CHCCHCCCHCHO* + O* → CHCCHCCCHCO* + OH* on Ru(10-11)
functional: RPBE//rev-vdW-DF2
remark: a lower path, on which other bonds change too, may exist; the barrier may be far too high, as the path may not begin at the reactant's lowest pose
barrier height from the separately adsorbed reactants: 2.04 eV